Relaxed structures from a DFT study of the gas-phase ligand exchange TiH2F2 + SiH4 → TiH3F + SiH3F

They can include metastable forms and fragments. Learned potentials proposed many of the starting structures.

The products' complex (2 F, 6 H, 1 Si and 1 Ti atoms, singlet), relaxed in ωB97X-D3(BJ):
10
pbc="F F F"
Ti -0.564 -1.019 0.268
F -0.407 -1.963 1.746
F 2.219 1.239 -0.719
H -2.172 -0.59 0.167
H -0.334 -1.97 -1.112
Si 0.693 1.063 -0.226
H 0.972 0.046 0.904
H 0.228 0.026 -1.269
H -0.924 0.695 0.34
H 0.289 2.474 -0.099
